formation of W(CH2)(CH3)5 and H2 from W(CH3)6 and a free H atom via gas-phase abstraction by ωB97X-D3(BJ) => second-product H–H separation for the newly formed bond 0.76 Å, Mayer BO (new H-H bond, product 2) 1.00
product complex of the gas-phase protolysis TaH2Cp2Cl + HCl → TaHCp2Cl2 + H2, in the singlet electronic state by ωB97X-D3(BJ) => internuclear distance R(H–H) of the bond created by the reaction 0.76 Å, MBO(H–H) for the bond made in the reaction 0.98